First-principles data

compound	space group	system	theory	result
Hf2ZrS6	P-31m	-	r2SCAN	electronic contribution to the dielectric constant 7.18; lowest optical phonon frequency 56 1/cm; highest zone-centre phonon wavenumber with the longitudinal-optical (LO) correction 333 1/cm; greatest of the three principal refractive indices 2.94; maximum principal value of the zirconium Born effective charge tensor 6.81 e
CsClF	I4/mmm, no. 139	gap: HSE06	the Bethe-Salpeter equation (on r²SCAN's bands, from HSE06's gap)	energy of the lowest optically active exciton (with Eg from HSE06) 3.46 eV
RbNa2AlH6	R3m	pair: Na Rb	a learned potential	minimum energy cost of exchanging two atoms (MLIP) -0.15 eV; ML-potential energy of the most stable other small-cell ordering relative to this one -17 meV atom⁻¹
ScFeB₂	Pnma, no. 62	-	r2SCAN	average volume per atom 10.2 Å3/atom
Cs3Ca2Cl7	I4/mmm	-	r²SCAN+rVV10	density 3.04 g cm⁻³; E_compound − E_competing phases 2 meV atom⁻¹; cohesive energy 3.96 eV/atom
Li5Cd2O4	P2/c	-	DD-RSH-CAM with spin-orbit coupling	calculated DD-RSH-CAM direct–fundamental gap difference Eg,dir − Eg 0.25 eV
Ag₄Hf₃S₈	P4₃32, no. 212	-	r2SCAN	calculated smallest direct band-gap energy Eg,dir 1.66 eV
SrAg₂As₂	I4/mmm, no. 139	-	r²SCAN+rVV10	maximum phonon frequency ω_max at the Gamma point (no NAC) 199 1/cm; lowest optical phonon frequency 18 1/cm; frequency of Sr vibrating in phase with its periodic images 95 1/cm
SrZnSb₂	P4/nmm, no. 129	-	r²SCAN+rVV10	calculated energy gap 0.00 eV
ZnGa₂ZrN₄	R3m, no. 160	-	r2SCAN	electronic contribution to the dielectric constant 6.82
SrNiGe2	Cmcm	-	r2SCAN	volume-normalized absorption cross-section of a small spherical particle in water, averaged over λ = 700–1350 nm 8.8 μm² per μm³; volume-normalized absorption cross-section of a small spherical particle in water, averaged over λ = 400–700 nm 20.4 μm² per μm³
Na2SnO2	C2/c	-	HSE06	calculated energy gap 2.79 eV
LaRu₂GeSi	I4mm, no. 107	-	r2SCAN	phonon-limited resistivity along the most conductive direction at 300 K 10.78 uOhm cm; ratio of the largest to the smallest principal resistivity 2.55; phonon contribution to the resistivity at 77 K (Ziman formula, r2SCAN meta-GGA) 2.83 uOhm cm; r2SCAN phonon-limited TCR at 300 K 0.37 % per K; Drude mean free time of electrons at 300 K from the r2SCAN functional 16.2 fs; plasma energy ħω_p (r2SCAN) 4.08 eV
CrV₄CN₄	Amm2, no. 38	-	r2SCAN	density 6.37 g cm⁻³; E_compound − E_competing phases 58 meV atom⁻¹; cohesive energy 5.94 eV/atom; DOS at EF 0.15 per eV per atom
TlLuS₂	R3̄m, no. 166	-	HSE06	calculated energy gap 1.76 eV
Cu₂ZnGeTe₄	Pmm2, no. 25	temperature: 600, doping: 20	r2SCAN	calculated band gap with SOC (negative for band overlap) -0.52 eV
Y4N2Te3	C2/m	-	r2SCAN	calculated Kane energy EP of the lowest direct interband transition 0.06 eV; calculated absorption onset relative to the band gap 0.46 eV
lithium aluminum disulfide	I4̄2d, no. 122	-	r2SCAN	E_form -1.47 eV/atom
RuZn₃	P6₃/mmc, no. 194	-	r2SCAN	E_form -0.14 eV/atom
KIn₄	I4/mmm, no. 139	-	r2SCAN	E_form -0.25 eV/atom
Mg₆IrGe₂H₆	I4/mmm, no. 139	-	r2SCAN	average volume per atom 13.5 Å3/atom
Rb5Lu3F14	P4/mnc	-	r2SCAN	static k value 10.3
TaMoBC	Cmcm, no. 63	-	r2SCAN	density 11.61 g cm⁻³; E_compound − E_competing phases -50 meV atom⁻¹; cohesive energy 7.50 eV/atom; DOS at EF 0.21 per eV per atom
Co₂ZnSi	Fm3̄m, no. 225	-	r2SCAN	E_form -0.24 eV/atom